Calculated properties

interstitial fluorine at the Σ3 (111)[1-10] symmetric tilt GB in RuAl (CsCl structure type), A = 0.62 nm² per solute by DFT (PBEsol) (remark: not checked against measurements; the fracture surfaces are metastable) => Rice-Wang change in the work of separation per solute atom (negative if embrittling) (solute left where the cleavage finds it) -2.67 eV
substitutional Ag on Cu sites at the (112)[1-10] symmetric tilt grain boundary of θ-phase CuAl2, A = 0.83 nm² per solute by DFT (PBEsol) (remark: not checked against measurements; the fracture surfaces are metastable) => Rice-Wang change in the work of separation per solute atom (negative if embrittling) (solute at its most stable site on either fracture surface) -0.26 eV
indium at the coincidence-lattice interface of molybdenum (110) with the titanium-terminated (111) face of TiN, 1 solute per 0.98 nm², 14:13 surface unit cell match, twist angle 0.8°, TiN strain 0.2% and -2.7% by DFT (PBEsol) (remark: the same calculation in r2SCAN missed its lab check; an idealized interface, with no sites tried inside the TiN) => Rice-Wang change in the work of separation per solute atom (negative if embrittling) (solute on the Mo fracture surface) -1.55 eV
Cl at the (21-31) TB in hcp Ru, A = 0.93 nm² per solute by DFT (PBEsol) (remark: only its sign in r2SCAN was checked against measurements) => Rice-Wang change in the work of separation per solute atom (negative if embrittling) (solute at its most stable site on either fracture surface) -4.15 eV
W occupying a Si site at the coincidence-site-lattice Σ5 (310)[001] symmetric tilt boundary in fluorite CoSi2, A = 0.89 nm² per solute by DFT (r2SCAN) (remark: not checked against measurements; the fracture surfaces are metastable; the host has moments that may be an artifact) => Rice-Wang change in the work of separation per solute atom (negative if embrittling) (solute left where the cleavage finds it) 0.88 eV, change in the work of separation per area (solute left where the cleavage finds it) 0.16 J/m², free-surface segregation energy from a substitutional site in bulk CoSi2 (negative if bound) (solute left where the cleavage finds it) 0.23 eV
Sb substituting for Si at the coincidence interface of tetragonal MoSi2(110) with Ru(0001), one solute atom per 1.24 nm², matched at 7:19 surface cells, rotated by 4.2°, Ru strained by 1.6% and 1.3% by RPBE (remark: the same calculation in r2SCAN missed its lab check; an idealized interface, with no sites tried inside the Ru; the conductor would break within itself first) => Rice-Wang change in the work of separation per solute atom (negative if embrittling) (solute on the Ru fracture surface) -2.43 eV
O at the Σ11 (113)[1-10] symmetric tilt grain boundary in fcc Au, one solute atom per 0.71 nm² by RPBE (remark: only its sign in r2SCAN was checked against measurements) => Rice-Wang change in the work of separation per solute atom (negative if embrittling) (solute at its most stable site on either fracture surface) -1.01 eV
Mo replacing Si at the coincidence-lattice interface between Ru(0001) and Si-terminated CoSi2(111), one solute per 0.86 nm² of interface, lattice-matched at 7:13 surface cells with a 5.2° twist, mismatch strain of 2% and 2% taken up by Ru by DFT (r2SCAN) (remark: this method missed its lab check; an idealized interface, with no sites tried inside the Ru; the conductor would break within itself first) => Rice-Wang change in the work of separation per solute atom (negative if embrittling) (solute on the CoSi2 fracture surface) -0.34 eV, change in the work of separation per area (solute on the CoSi2 fracture surface) -0.06 J/m²
W substituting for Sc at the coincidence interface of Al3Sc(111) with Ru(0001), one solute atom per 0.87 nm², matched at 3:13 surface cells, rotated by 16.1°, Ru strained by 2.7% and 2.7% by DFT (r2SCAN) (remark: this method missed its lab check; an idealized interface, with no sites tried inside the Ru; the conductor would break within itself first) => Rice-Wang change in the work of separation per solute atom (negative if embrittling) (solute on the Al3Sc fracture surface) 0.12 eV, change in the work of separation per area (solute on the Al3Sc fracture surface) 0.02 J/m²
Mg at the Σ5 (210)[001] symmetric tilt grain boundary in fcc Al, one solute atom per 0.89 nm² by RPBE (remark: only its sign in r2SCAN was checked against measurements) => Rice-Wang change in the work of separation per solute atom (negative if embrittling) (solute left where the cleavage finds it) 0.02 eV
Ti substituting for Al at the coincidence interface of RuAl(110) with Ti-terminated TiN(111), one solute atom per 1.64 nm², matched at 13:21 surface cells, rotated by 11.3°, TiN strained by 1.7% and -1.2% by DFT (PBEsol) (remark: the same calculation in r2SCAN missed its lab check; an idealized interface, with no sites tried inside the TiN; the conductor would break within itself first) => Rice-Wang change in the work of separation per solute atom (negative if embrittling) (solute on the RuAl fracture surface) -0.08 eV
sigma-5 (310)[001] symmetric tilt grain boundary in fcc Cu with Cr impurity, A = 0.81 nm² per solute by DFT (PBEsol) (remark: only its sign in r2SCAN was checked against measurements) => Rice-Wang change in the work of separation per solute atom (negative if embrittling) (solute left where the cleavage finds it) 0.61 eV
Ti at the coincidence interface between Mo(110) and bilayer graphene, solute density one per 1.12 nm², 16:22 coincidence cell, 6.2° rotation, graphene strained by -0.1% and -2.6% by rev-vdW-DF2 (remark: the same calculation in r2SCAN missed its lab check; an idealized interface, with no sites tried inside the graphene) => Rice-Wang change in the work of separation per solute atom (negative if embrittling) (solute on the graphene fracture surface) 5.07 eV
interstitial O at the Σ7 (21-30) twin boundary in WC-type TaN, A = 0.90 nm² per solute by DFT (PBEsol) (remark: not checked against measurements; the cut leaves faces that lie above the crystal's plain ones) => Rice-Wang change in the work of separation per solute atom (negative if embrittling) (solute at its most stable site on either fracture surface) -1.84 eV
Bi at the Σ11 (332)[1-10] STGB in bcc Mo, A = 0.93 nm² per solute by RPBE (remark: only its sign in r2SCAN was checked against measurements) => Rice-Wang change in the work of separation per solute atom (negative if embrittling) (solute at its most stable site on either fracture surface) -3.10 eV
Ru at a Sc site of the [1-10] Σ3 (112) symmetric tilt grain boundary in ordered L1_2 Al3Sc, A = 1.64 nm² per solute by DFT (r2SCAN) (remark: not checked against measurements; the host has moments that may be an artifact; the cut leaves faces that lie above the crystal's plain ones) => Rice-Wang change in the work of separation per solute atom (negative if embrittling) (solute left where the cleavage finds it) 0.11 eV, change in the work of separation per area (solute left where the cleavage finds it) 0.01 J/m², free-surface segregation energy from a substitutional site in bulk Al3Sc (negative if bound) (solute left where the cleavage finds it) -1.36 eV
interfacial S at coincident Ru(0001)/w-AlN(000-1) (N-terminated), 1 solute per 0.76 nm², 4:3 surface unit cell match, twist angle 30°, AlN strain 0.5% and 0.5% by RPBE (remark: the same calculation in r2SCAN missed its lab check; an idealized interface, with no sites tried inside the AlN) => Rice-Wang change in the work of separation per solute atom (negative if embrittling) (solute on the Ru fracture surface) -2.33 eV
Al-site Co at the coincidence interface of RuAl(110) on O-terminated α-quartz SiO2(0001), 1 solute per 1.26 nm², 10:6 surface unit cell match, twist angle 0°, SiO2 strain 1.1% and -1% by RPBE (remark: the same calculation in r2SCAN missed its lab check; an idealized interface, with no sites tried inside the SiO2; the partner has distorted; the host has moments that may be an artifact; the interface was relaxed in a higher electronic state; may depend strongly on the coverage; the conductor would break within itself first; the fracture surfaces are metastable; the bare oxygen-rich face may have a lower form) => Rice-Wang change in the work of separation per solute atom (negative if embrittling) (solute on the RuAl fracture surface) -0.40 eV
Sn substituting for Ti at the (113) twin boundary in C54 TiSi2, one solute atom per 0.72 nm², with a the shortest axis and c the longest by RPBE (remark: not checked against measurements; the fracture surfaces are metastable) => Rice-Wang change in the work of separation per solute atom (negative if embrittling) (solute left where the cleavage finds it) -1.58 eV
C at the coincidence interface of Ir(111) with N-terminated TiN(111), one solute atom per 1.02 nm², matched at 16:13 surface cells, rotated by 13.9°, TiN strained by 0.8% and 0.8% by DFT (PBEsol) (remark: the same calculation in r2SCAN missed its lab check; an idealized interface, with no sites tried inside the TiN) => Rice-Wang change in the work of separation per solute atom (negative if embrittling) (solute on the TiN fracture surface) -0.66 eV
Cu on the Si site at the (103)[010] symmetric tilt grain boundary in C11b WSi2, A = 1.00 nm² per solute by RPBE (remark: not checked against measurements) => Rice-Wang change in the work of separation per solute atom (negative if embrittling) (solute at its most stable site on either fracture surface) 0.76 eV
Zn substituting for Ir at the Σ3 (111)[1-10] symmetric tilt grain boundary in CsCl-type IrAl, one solute atom per 0.62 nm² by RPBE (remark: not checked against measurements; the fracture surfaces are metastable) => Rice-Wang change in the work of separation per solute atom (negative if embrittling) (solute at its most stable site on either fracture surface) -1.53 eV
Mg at the coincidence interface of Ru(0001) with β-Si3N4(0001), one solute atom per 1.58 nm², matched at 25:3 surface cells, rotated by 30°, Si3N4 strained by 2.6% and 2.6% by RPBE (remark: the same calculation in r2SCAN missed its lab check; an idealized interface, with no sites tried inside the Si3N4; the fracture surfaces are metastable; includes a transfer of charge that parted faces wouldn't have) => Rice-Wang change in the work of separation per solute atom (negative if embrittling) (solute on the Si3N4 fracture surface) -0.31 eV
Mo at the Rh(111)/TiN(001) coincidence interface, 1 solute per 1.00 nm², 16:11 surface unit cell match, twist angle 4.3°, TiN strain 2.4% and -0.8% by DFT (PBEsol) (remark: the same calculation in r2SCAN missed its lab check; an idealized interface, with no sites tried inside the TiN) => Rice-Wang change in the work of separation per solute atom (negative if embrittling) (solute on the Rh fracture surface) -0.15 eV
Al on the Mo site at the (103)[010] symmetric tilt grain boundary in C11b MoSi2, A = 0.99 nm² per solute by RPBE (remark: not checked against measurements) => Rice-Wang change in the work of separation per solute atom (negative if embrittling) (solute at its most stable site on either fracture surface) -2.39 eV